Simulation summary

4H-silicon carbide, C vacancy, 4H structure, k site of the C sublattice, defect charge +2, phonon-carrier scattering excluded, isotropic average
functional: HSE06 (partly with r²SCAN force constants) + T-matrix and Boltzmann transport
remark: the same calculation in r2SCAN missed its lab check on dopants that give free carriers; the defect's scattering is probably a little low; from a small supercell, whose images affect the defect strongly; a lower structure may have been missed; this charge state may not be the stable one
lattice heat conductivity for 1 × 10¹⁷ defects per cubic centimetre at 300 K: 469 W/mK
lattice component of the thermal conductivity at 300 K with 1 × 10¹⁸ defects per cm³: 448 W/mK
lattice thermal conductivity κ$_l$ (300 K, 1e19 defects/cm³): 354 W/mK
κ$_L$ at 300 K with 1 × 10²⁰ defects/cm³: 191 W/mK

ZnInGaO4 in R3m, Er on Ga's site, ordered model, neutral, 1e20 defects/cm³, averaged over directions
functional: r²SCAN + T-matrix and Boltzmann transport
remark: this method missed its lab check; the real, disordered material conducts heat much less well
phonon thermal conductivity at 300 K with mean free paths limited to 20 nm by boundary scattering: 4.99 W/mK
phonon thermal conductivity at 300 K with mean free paths limited to 100 nm by boundary scattering: 8.33 W/mK
phonon thermal conductivity at 300 K with mean free paths limited to 1000 nm by boundary scattering: 13.9 W/mK

diamond-cubic Ge in Fd-3m, Pd on Ge's site, neutral, 1e20 defects/cm³
functional: PBEsol (partly with r²SCAN force constants) + T-matrix and Boltzmann transport
remark: the same calculation in r2SCAN missed its lab check; the change in the bonds probably reaches beyond the atoms calculated; rough, as its electronic state depends on the k-points; the host's gap nearly or wholly closes in this functional; rough, as an atom is too loosely held to be harmonic; the force constants are rough
phonon thermal conductivity at 300 K with mean free paths limited to 20 nm by boundary scattering: 5.30 W/mK
phonon thermal conductivity at 300 K with mean free paths limited to 100 nm by boundary scattering: 9.09 W/mK
phonon thermal conductivity at 300 K with mean free paths limited to 1000 nm by boundary scattering: 12.2 W/mK

zinc-blende GaAs in F-43m, Sn on As's site, charge -1, no free-carrier scattering, 1e20 defects/cm³
functional: PBEsol (partly with r²SCAN force constants) + T-matrix and Boltzmann transport
remark: the same calculation in r2SCAN missed its lab check on dopants that give free carriers; the defect's scattering is probably a little low
lattice thermal conductivity at 300 K with defect scattering from force-constant changes only: 29.3 W/mK